Computed values

Within r2SCAN meta-GGA, rhombohedral AgHf4S8 (R-3m) is found to have a mean Bader basin volume (Ag) of 19.3 Å³, a mean Bader basin volume (Hf) of 12.3 Å³ and a mean Bader basin volume (S) of 28.4 Å³.

Within r2SCAN meta-GGA, orthorhombic La2PdSn6 (Amm2) is found to have a mean Bader basin volume (La) of 24.3 Å³, a mean Bader basin volume (Pd) of 22.5 Å³ and a mean Bader basin volume (Sn) of 29.4 Å³.

Within r2SCAN meta-GGA, hexagonal SrAg2Au3 (P6/mmm) is found to have a mean Bader basin volume (Sr) of 19.5 Å³, a mean Bader basin volume (Ag) of 19.1 Å³ and a mean Bader basin volume (Au) of 23.4 Å³.

Within r2SCAN meta-GGA, YPdZnGe2 (I-4m2) is found to have a mean Bader basin volume (Y) of 16.1 Å³, a mean Bader basin volume (Pd) of 19.9 Å³, a mean Bader basin volume (Zn) of 13.8 Å³ and a mean Bader basin volume (Ge) of 20.0 Å³.

Within r2SCAN meta-GGA, monoclinic Y6PdSe5 (C2/m) is found to have a mean Bader basin volume (Y) of 16.0 Å³, a mean Bader basin volume (Pd) of 34.8 Å³ and a mean Bader basin volume (Se) of 31.9 Å³.

monoclinic SrAg2GeF8 (P2/m) was studied in r2SCAN meta-GGA, where its mean Bader basin volume (Ag) equals 20.6 Å³, its mean Bader basin volume (Sr) equals 17.6 Å³, its mean Bader basin volume (Ge) equals 5.5 Å³ and its mean Bader basin volume (F) equals 13.7 Å³.

orthorhombic NiMnPdS4 (Imma) was studied in r2SCAN meta-GGA, where its mean Bader basin volume (Ni) equals 9.6 Å³, its mean Bader basin volume (Mn) equals 9.2 Å³, its mean Bader basin volume (Pd) equals 19.3 Å³ and its mean Bader basin volume (S) equals 19.6 Å³.

Within r2SCAN meta-GGA, tetragonal Li5Pt2H9 (I4/mcm) is found to have a mean Bader basin volume (Li) of 3.7 Å³, a mean Bader basin volume (Pt) of 25.9 Å³ and a mean Bader basin volume (H) of 8.4 Å³.

Within r2SCAN+U+rVV10, tetragonal Rb3Mn2Br5Cl2 (I4/mmm) is found to have a mean Bader basin volume (Rb) of 29.3 Å³, a mean Bader basin volume (Mn) of 11.8 Å³, a mean Bader basin volume (Br) of 35.4 Å³ and a mean Bader basin volume (Cl) of 38.4 Å³.

Within r2SCAN meta-GGA, orthorhombic Cs3Rh2O4 (Cmcm) is found to have a mean Bader basin volume (Cs) of 32.9 Å³, a mean Bader basin volume (Rh) of 18.7 Å³ and a mean Bader basin volume (O) of 14.1 Å³.

trigonal Cs2MgVCl6 (P-3m1) was studied in r2SCAN+U+rVV10, where its mean Bader basin volume (Cs) equals 36.6 Å³, its mean Bader basin volume (Mg) equals 5.3 Å³, its mean Bader basin volume (V) equals 11.1 Å³ and its mean Bader basin volume (Cl) equals 30.5 Å³.

monoclinic C18H13BrO2S (P21) was studied in r2SCAN+rVV10, where its mean Bader basin volume (C) equals 10.3 Å³, its mean Bader basin volume (H) equals 6.3 Å³, its mean Bader basin volume (O) equals 15.6 Å³, its mean Bader basin volume (S) equals 23.1 Å³ and its mean Bader basin volume (Br) equals 34.8 Å³.

Within r2SCAN meta-GGA, YAuSe2 (Ama2) is found to have a mean Bader basin volume (Y) of 15.4 Å³, a mean Bader basin volume (Au) of 23.3 Å³ and a mean Bader basin volume (Se) of 28.4 Å³.

Within r2SCAN meta-GGA, monoclinic SrP3 (C2/m) is found to have a mean Bader basin volume (Sr) of 19.2 Å³ and a mean Bader basin volume (P) of 23.5 Å³.

tetragonal Pd2Ge (P4/nmm) was studied in r2SCAN meta-GGA, where its mean Bader basin volume (Pd) equals 16.4 Å³ and its mean Bader basin volume (Ge) equals 13.6 Å³.

Within r2SCAN+U, orthorhombic CsAlVF6 (Imma) is found to have a mean Bader basin volume (Cs) of 36.0 Å³, a mean Bader basin volume (Al) of 3.0 Å³, a mean Bader basin volume (V) of 10.3 Å³ and a mean Bader basin volume (F) of 14.1 Å³.

Within r2SCAN meta-GGA, antiperovskite Pr3AlC is found to have a mean Bader basin volume (Pr) of 24.5 Å³, a mean Bader basin volume (Al) of 45.3 Å³ and a mean Bader basin volume (C) of 18.1 Å³.

orthorhombic MgZrZnIn (Pmmm) was studied in r2SCAN meta-GGA, where its mean Bader basin volume (Mg) equals 6.6 Å³, its mean Bader basin volume (Zr) equals 18.9 Å³, its mean Bader basin volume (Zn) equals 23.5 Å³ and its mean Bader basin volume (In) equals 29.3 Å³.

monoclinic Ba2InGa2Sb4 (C2/m) was studied in r2SCAN+rVV10, where its mean Bader basin volume (Ba) equals 28.5 Å³, its mean Bader basin volume (In) equals 24.8 Å³, its mean Bader basin volume (Ga) equals 20.6 Å³ and its mean Bader basin volume (Sb) equals 38.2 Å³.

cubic Pd3VTe4 (P-43m) was studied in r2SCAN+rVV10, where its mean Bader basin volume (Pd) equals 22.2 Å³, its mean Bader basin volume (V) equals 11.8 Å³ and its mean Bader basin volume (Te) equals 33.3 Å³.

triclinic C15H9BrCl2O (P-1) was studied in r2SCAN+rVV10, where its mean Bader basin volume (C) equals 10.3 Å³, its mean Bader basin volume (H) equals 6.0 Å³, its mean Bader basin volume (O) equals 18.6 Å³, its mean Bader basin volume (Br) equals 34.5 Å³ and its mean Bader basin volume (Cl) equals 27.7 Å³.

monoclinic Ga2Se2S (Cc) was studied in r2SCAN meta-GGA, where its mean Bader basin volume (Ga) equals 13.9 Å³, its mean Bader basin volume (Se) equals 32.9 Å³ and its mean Bader basin volume (S) equals 28.3 Å³.

orthorhombic Sr5Ga6 (Cmmm) was studied in r2SCAN meta-GGA, where its mean Bader basin volume (Sr) equals 23.1 Å³ and its mean Bader basin volume (Ga) equals 35.3 Å³.

Within r2SCAN meta-GGA, tetragonal MgPt5Ge (P4/mmm) is found to have a mean Bader basin volume (Mg) of 5.0 Å³, a mean Bader basin volume (Pt) of 19.0 Å³ and a mean Bader basin volume (Ge) of 11.1 Å³.